Computed values

crystal, space group, case, method, result
trigonal Ga2Al2P3As, "P3m1, No. 156", -, DFT (r2SCAN), formation energy -0.60 eV per atom
orthorhombic Nb2WTiSi4, "Pmm2, No. 25", -, hybrid DFT (HSE06), formation energy -0.34 eV per atom
Cs4Ag2CuAuTe4, Imm2, -, DFT (r2SCAN), volume 36.6 Å³ per atom
tetragonal Mg2SeTe, "I-42d, No. 122", "+2.4% (001) biaxial strain, out-of-plane dimension fixed", PBE0-1/3+SOC, calculated band gap 3.96 eV